Simulation summary

r2SCAN+rVV10 run on Sc5Ge3 [P6_3/mcm, #193] finished: cell volume per atom = 19.9 Å3/atom